DFT results

According to r²SCAN, VW2B4 in Immm has a log-log slope of magnetic moment versus volume of 8.98 and a B of 324 GPa.
At the r²SCAN level, Sc2Co3Ga4 in Fmmm shows a log-log slope of magnetic moment versus volume of 1.26 and a B of 115 GPa.